Calculated properties

1. interstitial Au in fluorinated silica glass (SiOF) containing 7% F, charge +1, Fermi level at mid-gap, mean over cells' lowest sites: DD-PBE0 on r2SCAN geometries (remark: not checked against measurements; the glass is a bond-switching model) solution energy relative to a free gold atom -0.52 eV
2. Ni interstitial in a-Ta₃N₅, charge +1, Fermi level at mid-gap, mean over cells' lowest sites: PBEsol on r2SCAN geometries (remark: not checked against measurements; a learned potential made the glass) solution energy relative to bulk Ni -0.31 eV, solution energy relative to a free nickel atom -5.77 eV
3. ScAl in Pm-3m, K on Al's site: optB86b-vdW on r2SCAN geometries (remark: not checked against measurements) solution energy of K relative to bulk K and bulk Al 4.18 eV
4. Mo2C in Pbcn, interstitial Re: optB86b-vdW on r2SCAN geometries (remark: not checked against measurements; it pushes an atom of Mo off its site) solution energy of Re relative to bulk Re 5.95 eV
5. Ti2AlN (titanium aluminum nitride) in P63/mmc, #194, N-site Ag: PBEsol on r2SCAN geometries (remark: not checked against measurements) Ag impurity formation energy, referenced to bulk Ag and N₂ 9.96 eV
6. an extra Sr atom in phosphosilicate glass with one P to eight Si, charge +2, Fermi level at mid-gap, mean over cells' lowest sites: DD-PBE0 on r2SCAN geometries (remark: not checked against measurements; the glass is a bond-switching model) solution energy relative to a free strontium atom -5.76 eV
7. intermetallic IrAl in Pm-3m, #221, Ir-site Bi: optB86b-vdW on r2SCAN geometries (remark: not checked against measurements; may not be converged with the cell's size) solution energy of Bi relative to bulk Bi and bulk Ir 6.15 eV
8. TiSi₂ in Cmcm, B in an interstitial position (Bᵢ), most stable site, B next to 3 Si and 2 Ti, B taken from B2H6 with release of H2: r2SCAN meta-GGA (remark: not checked against measurements) energy of solution ΔE_sol (ZPE not included) 2.43 eV, zero-point-corrected energy of solution ΔE_sol 2.12 eV
9. NbB2 in P6/mmm, interstitial Si: RPBE on r2SCAN geometries (remark: not checked against measurements; it pushes an atom of B off its site) solution energy of Si relative to bulk Si 7.44 eV
10. TiB2 in P6/mmm, Cd on Ti's site: r2SCAN meta-GGA (remark: not checked against measurements; may not be converged with the cell's size) solution energy of Cd relative to bulk Cd and bulk Ti 6.90 eV
11. Ir interstitial in a-Zn₂SiO₄, charge 0, mean over cells' lowest sites: HSE06 on r2SCAN geometries (remark: not checked against measurements; a learned potential made the glass; charge or spin leaves the guest in some cells; an electronic state is unsure) solution energy relative to a free iridium atom -3.09 eV
12. TaN in P-6m2, substitutional Be impurity at the N site (Be_N), rich limits set by the pure elements or spontaneous vacancies, ignoring other compounds: optB86b-vdW on r2SCAN geometries (remark: not checked against measurements; may not be converged with the cell's size) solution energy of Be under Ta-rich conditions, relative to bulk Be 3.67 eV, solution energy of Be under N-rich conditions, relative to bulk Be 6.34 eV
13. an extra La atom in amorphous MgAl2O4, charge +1, Fermi level at mid-gap, mean over cells' lowest sites: HSE06 on r2SCAN geometries (remark: not checked against measurements; a learned potential made the glass; charge or spin leaves the guest in some cells) solution energy relative to a free lanthanum atom -4.76 eV
14. Ti₂AlC in P6₃/mmc, F bound to the C vacancy, F next to 6 Ti, including the vacancy's formation, F taken from HF with release of H2, removed C referred to the pure element: r2SCAN+rVV10 on rescaled r2SCAN geometries (remark: not checked against measurements) energy of solution ΔE_sol (ZPE not included) 1.45 eV, impurity solution energy after r2SCAN zero-point correction 1.39 eV
15. NiSi₂ in Fm-3m, Mo in an interstitial position (Moᵢ): optB86b-vdW on r2SCAN geometries (remark: not checked against measurements) solution energy of Mo relative to bulk Mo 0.10 eV
16. Au in Fm-3m, interstitial B, most stable site, B next to 6 Au, B taken from α-rhombohedral B: RPBE on rescaled r2SCAN geometries (remark: the same calculation in r2SCAN missed its lab check on heats of solution) energy of solution ΔE_sol (ZPE not included) 1.77 eV
17. Ta₂AlC in P6₃/mmc, Au in an interstitial position (Auᵢ): PBEsol on r2SCAN geometries (remark: not checked against measurements) solution energy of Au relative to bulk Au 1.19 eV
18. V2AlC in P63/mmc, Bi on V's site: r2SCAN meta-GGA (remark: not checked against measurements) solution energy of Bi relative to bulk Bi and bulk V 6.56 eV
19. RuSi in Pm-3m, substitutional Sb impurity at the Ru site (Sb_Ru): RPBE on r2SCAN geometries (remark: not checked against measurements; may not be converged with the cell's size) solution energy of Sb relative to bulk Sb and bulk Ru 6.35 eV
20. ZrB2 in P6/mmm, Mn on B's site: r2SCAN meta-GGA (remark: not checked against measurements; may not be converged with the cell's size) solution energy of Mn relative to bulk Mn and bulk B 4.79 eV
21. Nb interstitial in a-TaB₂, relaxed from the largest voids, mean over sites: r2SCAN meta-GGA (remark: not checked against measurements; a learned potential made the glass) solution energy relative to bulk Nb -0.26 eV
22. an extra W atom in amorphous GeS2, charge +1, Fermi level at mid-gap, mean over cells' lowest sites: r2SCAN meta-GGA (remark: not checked against measurements; a learned potential made the glass; charge or spin leaves the guest in some cells; the guest binds to a flaw of the glass in some cells; an electronic state is unsure) solution energy relative to bulk W -0.38 eV, solution energy relative to a free tungsten atom -8.30 eV
23. Ta₂N in P-31m, C bound to the N vacancy, the lowest of the inequivalent N sites, C next to 6 Ta, including the vacancy's formation, C taken from CH4 with release of H2, removed N referred to the pure element: RPBE on rescaled r2SCAN geometries (remark: not checked against measurements) energy of solution ΔE_sol (ZPE not included) 1.69 eV, impurity solution energy after r2SCAN zero-point correction 1.17 eV
24. extra Be atom in porous organosilicate dielectric (SiCOH) with 2 CH3 : 3 Si, charge +2, Fermi level at mid-gap, mean over cells' lowest sites: DD-PBE0 on r2SCAN geometries (remark: not checked against measurements; the glass is a bond-switching model) solution energy relative to a free beryllium atom -3.26 eV